Compound & Case & Functional & Remark & Log10 of the uptake rate on oxidised Mo over that on SiO2 (150 °C) \\
\hline
non-crystalline MoO3 bearing 4.1 surface OH per nm² as a stand-in for the native oxide of Mo metal in comparison with non-crystalline SiO2 bearing 4.1 surface OH per nm² & initial uptake of HfCl4 after the inhibitor (dimethylamino)trimethylsilane (100 Pa; a full layer wherever it stays), precursor partial pressure 10 Pa & transition-state theory on r²SCAN+rVV10 (no better than guessing on published processes) & this method missed its lab check on sticking probabilities; first steps on ideal surfaces, not a film's selectivity; one patch of a glass that a learned potential made; the slab has a lower form; this approach missed its lab check on selectivity; uptake on SiO2 may be too high; uptake on oxidised Mo is rough & 9.5 \\